DFT results

(010)-oriented MgSn<sub>5</sub>Te<sub>6</sub> surface (space group C2/m), d<sub>slab</sub> = 6.6 Å by PBEsol (remark: doubtful) -> work function 4.46 eV